## Ca3MgPNI2 (Pm)
PBEsol results
electron effective mass: 0.48 electron masses